the Mo1 Zr5(011) surface (C2/m) was studied in r²SCAN, where its work function equals 3.2 eV.
The (10-11) surface of ScTa3O6 (R-3) was studied in r²SCAN, where its work function equals 4.0 eV.
Within GGA-PBEsol, the (100) surface of U2Cr2C3 (C2/m) (no spin) is found to have a work function of 3.8 eV.
the Co1 Ni5 Si2(110) surface (P4/mmm) was studied in r²SCAN, where its work function equals 4.6 eV.